Calculated properties

r2SCAN+rVV10 run on SrBiGaS4 [P21/m] finished: ΔHf = -1.14 eV/atom
r2SCAN meta-GGA run on trigonal SrScZn₂Ga₂ [P3̄m1] finished: ΔHf = -0.54 eV/atom